Calculated properties

ordered MgSn0.5Si0.5N2 (Ama2, no. 40) / SCAN / computed Eg 1.2 eV
BiPS4 (I-4, no. 82), lattice parameters set to InPS4 values / GGA-PBEsol / computed Eg 0.4 eV
Cu2Ni2Co (R3m, no. 160), P = 10 GPa / DFT-LDA / density of states within about 0.2 eV of the Fermi energy 0.931 states/eV per atom / spin polarisation near the Fermi level -49.65 % / maximum local spin moment 1.432 Bohr magnetons
cubic SrF2 (Fm-3m) / GGA-PBE / frequency of the lowest Γ-point optical mode (negative values denote imaginary frequencies) 199.0 cm-1 / relative permittivity εr (electronic contribution, averaged over directions) 2.217; vs experiment: electronic permittivity 2.07 (fluorite)